First-principles data

formula & symmetry & method & wavenumber of the lowest-lying optical phonon at the Brillouin zone centre (negative if imaginary) [cm^-1] \\
\hline
RbHg4Bi3 & P4/mmm & SevenNet-l3i5 (machine-learned potential) & 12.29 \\
Ti8Rh & I4/mmm & MACE-MPA-0 (machine-learned potential) & -84.17 \\